a beryllium diphosphide(111̄) slab (C2/c) (Be₃P₃ termination above BeP₅) was studied in r2SCAN meta-GGA, where its calculated Eg(surface) equals 1.06 eV. Interstitial Au (Auᵢ) diffusion in zinc-blende ZnS (charge state +1) was studied in r2SCAN meta-GGA (remark: this method missed its lab check), where its energy barrier for migration in three dimensions equals 0.73 eV. Within r²SCAN with HSE06 band edges, a Sb-site vacancy in alpha-magnesium silver antimonide (in the growth limit that most favours this defect) (remark: further charges may be stable) is found to have a defect formation energy of the +1 charge state for EF at the valence band edge of 1.50 eV and a defect formation energy of the 0 charge state for EF at the valence band edge of 1.79 eV. A random alloy of Bi0.25Sc0.75FeO3 (R3c) was studied in r²SCAN+U, where its cell volume per atom equals 11.3 Å^3/atom. Within r²SCAN with HSE06 band edges, a C-on-S antisite in Al₂CS (I4̄2d) (in the growth limit that most favours this defect) (remark: further charges may be stable) is found to have a defect formation energy of the +4 charge state for EF at the valence band edge of 1.28 eV, a defect formation energy of the +3 charge state for EF at the valence band edge of 1.60 eV, a defect formation energy of the +2 charge state for EF at the valence band edge of 1.96 eV, a defect formation energy of the 0 charge state for EF at the valence band edge of 4.17 eV, a defect formation energy of the -1 charge state for EF at the valence band edge of 4.50 eV and a defect formation energy of the -2 charge state for EF at the valence band edge of 6.11 eV. A randomly mixed alloy of CuAlSe₁.₇₉₂Te₀.₂₀₈ (I4̄2d) was studied in r²SCAN+rVV10, where its cell volume per atom equals 21.9 Å^3/atom. Within r2SCAN meta-GGA, the (001) surface of Sr3CaIr2O9 (P21/c) (ending in half a plane of Sr2Ca2 over O, O, O, O, O, O, Sr2Ir2, O, O and O and, on the other side, ending in half a plane of Sr2Ca2 over O, O, O, O, O, O, Sr2Ir2, O, O, O, O, O, O, Sr2Ir2, O, O, O, O, O, O and Sr2Ca2) is found to have an avg. surface energy γs of 1.35 J m⁻² and an average tensile surface stress (τ11 + τ22)/2 of 0.7 N/m. Within r²SCAN with HSE06 band edges, Zr replacing Si in sinoite (disilicon dinitride oxide) is found to have a number of unpaired electrons per defect of charge +1 of 1, a number of unpaired electrons per defect of charge 0 of 0.00 and a number of unpaired electrons per defect of charge -2 of 0.00. Within r²SCAN with HSE06 band edges, Si on V's site in YVO4 (Cmcm) (remark: further charges may be stable) is found to have a zero-phonon transition energy for electron capture by the q = 0 defect of 3.66 eV, a relaxation energy for electron capture in charge state 0 of 0.85 eV, a mean phonon energy of the q → q − 1 electron-capture transition with q = 0 of 61 meV, a lower bound on the HR factor for electron capture at charge 0 of 14.0, a classical energy barrier to non-radiative electron capture by the defect in charge state 0 of 2.30 eV and an Eem (radiative e⁻ capture, initial charge 0) of 2.80 eV. Within r²SCAN on a learned potential's paths, vacancy-mediated N self-diffusion in epsilon-nickel nitride (path: the easiest) is found to have a migration barrier of 1.26 eV. Within r²SCAN with HSE06 band edges, N on Se's site in SrCuScSe2S (Cmcm) (remark: further charges may be stable) is found to have a (0/1−) defect level above the top of the valence band of 0.13 eV and a (0/1−) defect level below the bottom of the conduction band of 1.48 eV. a Mg₁₃Co(001) slab (C2/m) (a half-occupied layer of Mg termination above Mg and 2 Mg) was studied in r2SCAN meta-GGA, where its outward relaxation of surface Mg atoms relative to the slab center equals -0.22 Å. O replacing P in ordered RbZnAs₀.₅P₀.₅ (P6̄m2) (in the growth limit that most favours this defect) was studied in r²SCAN+rVV10 with HSE06 band edges (remark: further charges may be stable), where its midgap formation energy equals 2.74 eV. Within r2SCAN meta-GGA, a Ba₃SrIrO₆(101̄1) slab (R3̄c) (Ba termination above O, from the bulk band edges) is found to have a valence band maximum below the vacuum level of 2.91 eV. Within r²SCAN with HSE06 band edges, Co replacing Si in zinc-blende Ge₀.₅Si₀.₅ (F4̄3m) (in the growth limit that most favours this defect) is found to have a midgap formation energy of 2.84 eV. The Au–Sn complex (Au_Si–Sn_Si) in diamond cubic silicon was studied in r2SCAN meta-GGA (remark: at or just beyond a band edge in HSE06), where its (2+/1+) defect level above the top of the valence band equals -0.15 eV.